DFT results

## missing oxygen atom in a low-density amorphous InGaZnO4 network of 5.53 g/cm³, N = 168 atoms, sample 8, EF − E_CBM = 0, with respect to ½O2
HSE06 results
remark: a learned potential made the glass; not checked against measurements
ΔEf(min) + ΔEm(long-range) for charge state +2: 4.08 eV